First-principles data

The O 1s core level of bismuth scandium oxide (C2/c) was studied in HSE06, where its binding energy from the valence band top equals 526.48 eV.